Calculated properties

Q: What does r2SCAN+rVV10 give for intermetallic BaPb2Bi2 (I4/mmm)?
A: The calculated band gap is 0.00 eV.

Task: estimate the HSE06+D3 result for IrTe6I3 (R-3c).
Answer: calculated band gap 1.28 eV